We ran MACE-MPA-0 (machine-learned potential) on Hf₃GeN₂ (P6₃/mmc) and found that its bulk elastic modulus is 194 GPa.
When RbTlIn₂I₂Cl₂ (P2/m) is calculated with GGA-PBEsol, the bulk elastic modulus is 17 GPa.
We ran PET-OMAD-S (machine-learned potential) on the palladium platinum germanide PdPtGe (P6₃mc) and found that its bulk elastic modulus is 166 GPa.
When the Fe-Co-Pt-Ni compound FeCoPt₄Ni₆ (Immm) is calculated with PET-OMat-S (machine-learned potential), the bulk elastic modulus is 175 GPa.